Simulation summary

Calculations on Ca$_{3}$Bi$_{2}$Sb (P6$_{3}$/mcm) with MACE-MPA-0 (machine-learned potential) yield an E$_{f}$ of -0.8 eV per atom.
Calculations on Ni$_{5}$Ge (C2/m) with HSE (remark: doubtful: it includes the strain energy of another functional's geometry) yield an E$_{f}$ of -0.2 eV per atom.
Calculations on WNi3 (Pm-3n) with HSE yield an E$_{f}$ of 0.0 eV per atom.
With SevenNet-0 (machine-learned potential), we obtain for Ba$_{2}$SrSTeSe (Pm) an E$_{f}$ of -2.0 eV per atom.
Calculations on LaNi$_{2}$SbN (Cmcm) with r²SCAN yield an E$_{f}$ of -0.7 eV per atom.
With r2SCAN+D3(BJ), we obtain for HfTi$_{3}$Br$_{10}$I$_{2}$ (Cm) (remark: doubtful) an E$_{f}$ of -1.6 eV per atom.
With WC, we obtain for LaPt$_{4}$Ni (P6/mmm) an E$_{f}$ of -0.7 eV per atom.
Calculations on Cs$_{2}$TlVSe$_{4}$ (I$\bar{4}$2m) with r2SCAN+D3(BJ) yield an E$_{f}$ of -1.1 eV per atom.
Calculations on ScTaO4 (P21) with GGA-PBEsol yield an E$_{f}$ of -3.3 eV per atom.
With MACE-MPA-0 (machine-learned potential), we obtain for Ag$_{4}$In$_{4}$TeSe$_{7}$ (P1) an E$_{f}$ of -0.4 eV per atom.
With r²SCAN, we obtain for Al7P3As4 (Cm) an E$_{f}$ of -0.7 eV per atom.
Calculations on MgZn3O4 (P21/m) with r²SCAN yield an E$_{f}$ of -1.9 eV per atom.
With r2SCAN+rVV10, we obtain for CrMnSb$_{2}$O$_{8}$ (Cmmm) (remark: not the ground state; doubtful: it includes the strain energy of another functional's geometry) an E$_{f}$ of -1.9 eV per atom.
With GGA-PBEsol, we obtain for Pb4SnSeTe4 (R-3m) an E$_{f}$ of -0.4 eV per atom.
Calculations on W$_{2}$IrPt (P4/mmm) with r²SCAN yield an E$_{f}$ of -0.2 eV per atom.
With HSE, we obtain for Y5PtZn4 (P4/mmm) (remark: doubtful: it includes the strain energy of another functional's geometry) an E$_{f}$ of -0.6 eV per atom.